First-principles data

According to SevenNet-0 (machine-learned potential), SrPtF6 (Fm-3m) (+4.5% biaxial strain in the (001) plane) has a volume of 22.6 Å³/atom.
According to DFT (r2SCAN), the Y-Pt-Zn-Al compound Y₂Pt₄ZnAl₃ (No. 115) has a density of 10.11 g/cm³, a mean distance to the nearest neighbour of 2.610 Å, a lattice constant a of 4.090 Å, a lattice constant c of 10.84 Å and a mean distance from the Al site to its first shell of neighbours of 2.591 Å.
At the DFT-PBEsol level, Mn2Pt3 (I4/mmm) (remark: not the ground state) shows a volume of 14.4 Å³/atom.
According to DFT (r2SCAN), iridium aluminum oxide (IrAlO₄) (No. 109) has a refractive index at 589 nm of 2.247 and a refractive index at 193 nm of 2.433.